First-principles data

formula  symmetry  functional  calculated minimum direct energy gap [eV]
scheelite-type potassium pertechnetate  -  hybrid DFT (HSE06)  4.77
CaNbVO6  P1  hybrid DFT (HSE06)  4.19
Cs5N3Cl4  P4/mmm  hybrid DFT (HSE06)  5.33
CdBrCl  Pnma  hybrid DFT (HSE06)  3.76